[r2SCAN with a full core hole] a-InGaZnO4 obtained at a quenching rate of 270 K ps⁻¹, O atom (of a hydroxyl; neighbours Zn at 1.86 Å (which has 3 O), Zn at 1.96 Å (5 O); H at 0.983 Å; 0.98 Å from the defect) at interstitial H (charge +1; as a hydroxyl; nearest metals Zn at 2.3 Å, Zn at 2.4 Å, Ga at 2.5 Å, Ga at 2.8 Å and In at 3.2 Å) (remark: such values missed their lab check; a learned potential made the glass): shift of the onset of the O K-edge absorption (relative to the same atom without the defect) = 1.49 eV, shift of the centroid of the O K-edge absorption (relative to the same atom without the defect) = 0.32 eV
[PBEsol ΔSCF on r2SCAN+rVV10 geometries] pristine Mo(110), surface Mo atom (bonded to 10 Mo, and to O of the adsorbate; 0.1 Å above the adsorbate-free surface's top heavy atom; one of 2 alike) beside the adsorbed product of the step MoO2Cl* → MoO2* + Cl* (earlier: MoO2Cl2 dissociates at its bond to Cl), surface coverage 0.89 nm⁻² (remark: its lab check passed, but had no case like this; the product may have lower forms): core-level Mo 3d5/2 binding energy (from the Fermi level, calibrated to one measured line) = 227.91 eV, core-level Mo 3d5/2 binding-energy shift (relative to the substrate's own line) = 0.01 eV
[HSE06-D3(BJ)//r2SCAN+rVV10] α-quartz SiO2(0001) with 9.7 geminal silanols per nm², etch step (*O)SiF3 + MeOH(g) → *OH + SiF3(OCH3)(g) (MeOH breaking the last Si-O back bond; once the site has reacted with 1 HF), 1.44 nm² cell (remark: not checked against measurements): adsorption energy before reaction (negative if bound) = -0.56 eV, reaction energy (from the separated reactants to the separated products) = 0.30 eV, reaction energy (from the separated reactants to the separated products, at the best site found) = 0.05 eV, reaction energy (from the separated reactants to the adsorbed products, before desorption) = -0.02 eV
[ωB97M-V//ωB97X-D3(BJ)] the gas-phase dissociation Si(NCO)3 → Si(NCO)2 + NCO (remark: not checked against measurements): bond dissociation energy at 0 K = 3.09 eV